Simulation summary

According to HSE06, a sheet of TaRhS4 has a conduction band minimum below the vacuum level of 5.3 eV.